DFT results

With r²SCAN, we obtain for GaFe8Nb3 (space group R3m) a magnetization of 1.16 T and a spin polarization ratio at the Fermi level of 26 %. Calculations on Sc7CoCl12 (space group R-3) with r²SCAN yield an effective mass of electrons of 22.00 m_e. With r2SCAN+rVV10 shifted to the HSE06 gap, we obtain for SnBeK2S4 (space group I-4) an energy at which direct absorption first reaches 1 per micrometre of 3.51 eV, a theoretical onset–gap separation (E_onset − E_gap) of 0.07 eV, an energy at which direct absorption first reaches 10 per micrometre of 4.00 eV, a direct absorption coefficient at 589 nm of 0.00 per μm and a η_max of an ideal 0.5 μm thick solar cell (direct transitions only) of 1.2 %. With HSE, we obtain for EuMg2H6 (space group P4/mmm) a theoretical direct gap Eg^dir of 1.53 eV. Calculations on CaBeSi2O6 (space group C2/c) with r2SCAN shifted to the HSE06 gap yield a refractive index n (λ → ∞) of 1.61, a high-frequency relative permittivity of 2.58, a real part of the complex refractive index at 589 nm of 1.62, a Δn (long-wavelength limit) of 0.028, a refractive-index anisotropy at 589 nm of 0.029 and an Abbe's number of 79. With r2SCAN+U, we obtain for V6MgO15 (space group Cm) a log-log slope of magnetic moment versus volume of -0.01 and a bulk modulus B of 79.7 GPa. Calculations on Mg5Y6Sb (space group Cmmm) with r²SCAN yield an electronic density of states N(EF) with SO coupling of 0.78 per eV per atom. Calculations on MnY3B7 (space group Cmcm) with r²SCAN yield a net magnetization of 0.00 μB per atom. Calculations on CaPu2Se4 (space group I-42d) with r²SCAN yield a depth of the opposite-spin VBM below the overall VBM of 0.64 eV and an E_CBM(opposite spin) − E_CBM of 1.36 eV. With r2SCAN+U, we obtain for FeGaF6 (space group R-3) an energy separation to the next valence band of the same spin of 0.13 eV. Calculations on BaSrGa2Ge2 (space group P-3m1) with r²SCAN yield a formation energy per atom of -0.64 eV atom⁻¹. With r2SCAN+rVV10, we obtain for zinc fluoborate (space group C2/m) an effective mass of electrons of 0.82 m_e.